First-principles data

Q: What does RPBE//r2SCAN+rVV10 give for the reaction Mg* + Cl* + Hhfac(g) → Mg(hfac)* + HCl(g) at a top Mg atom (originally bonded to 5 Cl) on MgCl2(10-14) (1.56 nm² cell) (remark: not checked against measurements)?
A: The ligand uptake energy (negative = exothermic) is 0.55 eV.

Q: What does scalar-relativistic r2SCAN give for a free pair of neutral technetium and osmium atoms (lowest electronic state found, spin-unrestricted)?
A: The net number of unpaired spins at a separation of 1.6 Å is 3, the net number of unpaired spins at a separation of 1.8 Å is 3 and the net number of unpaired spins at a separation of 2 Å is 3.

Q: What does PBEsol ΔSCF on r2SCAN+rVV10 geometries give for a C atom (in C5H5Mg; bonded to H, 2 C and Mg; one of 5 alike) of reacted MgCp2 (split into C5H5Mg (on Cu) and C5H5 (on Cu)) on clean Cu(111) (coverage 1.14 per nm²) (remark: its lab check passed, but had no case like this; other products may be lower; a charge-transfer final state, so the main line may lie higher)?
A: The Fermi-referenced C 1s XPS binding energy calibrated to a single measured peak is 284.57 eV.

Q: What does BEEF-vdW on rev-vdW-DF2 geometries give for an ordered monolayer of the amine C18H39N (R-NH2 → RNH2*, R = octadecyl) on bare (100) surface of TiN (3.74 molecules per nm², 1 per cell) (remark: this kind of calculation missed its lab check; such changes were mostly too negative)?
A: The work function shift ΔΦ on coating is -1.47 eV.

Task: estimate the r2SCAN-D4//ωB97X-D3(BJ) result for dissociative electron attachment to gas-phase SiF2Cl yielding F⁻ and SiFCl (remark: not checked against measurements).
Answer: thermochemical threshold at 0 K 1.57 eV

Q: What does HSE06 (partly with r2SCAN force constants) + T-matrix and Boltzmann transport give for interstitial Cu in BN [F-43m] (charge +1, no free-carrier scattering, 1e20 defects/cm³, 300 K, relaxation-time approximation) (remark: the same calculation in r2SCAN missed its lab check on dopants that give free carriers; the defect's scattering is probably a little low; may not be converged in the phonon mesh; from a small supercell, whose images affect the defect strongly)?
A: The phonon frequency f_50 at 50% of the accumulated κph is 11 THz and the mean free path below which phonons carry 50% of the heat is 77 nm.

Q: What does HSE06 give for monoclinic Hf0.25Zr0.75O2 (P21/c) missing 1.56% of its O atoms, with the resulting vacancies uncompensated (stress-free, one quasi-random Zr24Hf8O63 cell) (remark: not checked against measurements)?
A: The average clamped static dielectric constant is 18.6, the mean optical dielectric constant is 4.61, the smallest eigenvalue of the static εr tensor at zero strain change is 15.6, the intermediate principal value of the clamped static dielectric tensor is 19.1 and the largest principal static dielectric constant at fixed strain is 21.0.

Q: What does HSE06 (partly with r2SCAN force constants) + T-matrix and Boltzmann transport give for a P_Si center in zinc blende SiC (charge +1, no free-carrier scattering, 1e20 defects/cm³, 300 K, relaxation-time approximation) (remark: the same calculation in r2SCAN missed its lab check on dopants that give free carriers; the defect's scattering is probably a little low)?
A: The phonon frequency f_50 at 50% of the accumulated κph is 5.3 THz and the mean free path below which phonons carry 50% of the heat is 650 nm.

Task: estimate the B2GP-PLYP-D3(BJ)//ωB97X-D3(BJ) result for gaseous YCl2(OiPr) (name: dichloro(isopropoxo)yttrium) (remark: not checked against measurements).
Answer: ionization energy without geometry relaxation 10.38 eV, adiabatic ionisation potential (AIP) 9.51 eV, vertical electron affinity 0.92 eV, EA_adiab 1.09 eV and negative-ion vertical detachment energy 1.29 eV

Q: What does r2SCAN+rVV10 give for the etch step *IrBr + *Br → IrBr2(g) (the Ir is an adatom, and takes Br from the terrace) on Ir(111) with 1.0 Br/nm² on the terrace (1.02 nm² cell) (remark: the open-shell product is less sure)?
A: The ZPE(separated products) − ZPE(reactants) is -0.02 eV.

Q: What does PBEsol give for Nb3 Ni2 Si1 [Fd-3m, cubic] (r2SCAN structure)?
A: The mean Fermi velocity vF is 1.49 ×10⁵ m/s.

Q: What does ωB97X-D3(BJ) give for gaseous Se(OH)(OiPr)⁺ (doublet, cation of: hydroxo(isopropoxo)selenium) (remark: the ion is at best metastable)?
A: The shortest Se–O bond length (central atom to ligand) is 1.673 Å, the maximum Se–O distance (central atom to ligand) is 1.729 Å and the angle between two Se–O bonds is 100 °.

Q: What does transition-state theory on rev-vdW-DF2//r2SCAN+rVV10 give for the reaction O-[C6H11]* + MoCl5 → O-MoCl4* + [C6H11]Cl at a full inhibitor layer of 3-hexyne (bound by hexyne + H* → C6H11*; 2.7 per nm²) on amorphous MoO3 slab with a surface OH density of 4.1 per nm², modeling the native oxide on molybdenum (1.46 nm² cell, gas at 10 Pa) (remark: not checked against measurements; a structure isn't fully relaxed; from a constrained structure, not a true saddle; one patch of a glass that a learned potential made; with estimated vibrations)?
A: The log10 of the net rate per site in s⁻¹ at 250 °C, ignoring competing reactions is -23.8, the log10 of the net rate per site in s⁻¹ at 400 °C, ignoring competing reactions is -18.8 and the log10 of the net rate per site in s⁻¹ at 550 °C, ignoring competing reactions is -15.6.

Task: estimate the r2SCAN result for O_i in a-In-Ga-O (In:Ga = 1:1) (charge -1, with O bonded to Ga at 1.84 Å, Ga at 1.94 Å) (remark: a learned potential made the glass).
Answer: net atomic charge of that O from Bader analysis -0.94 e

Task: estimate the r2SCAN+rVV10 result for wurtzite GaN co-doped with Mg (16.7% of cation sites) and Si (16.7% of cation sites) ((0001) film at 0% biaxial strain, one quasi-random Ga32Mg8Si8N48 cell, single domain) (remark: not checked against measurements).
Answer: e33 0.92 C/m², e31 -0.45 C/m², e15 -0.31 C/m² and e31,f -0.70 C/m²

Task: estimate the r2SCAN+rVV10//rev-vdW-DF2 result for Ru(cymene)(chd) adsorbed on Ru(10-11) (chd: 1,3-cyclohexadiene, cymene: p-cymene) (remark: the same calculation in rev-vdW-DF2 missed its lab check).
Answer: adsorption energy E_ads (negative = bound) -2.50 eV and formation energy with Ru(s), CH4(g) and H2(g) as reference states 15.37 eV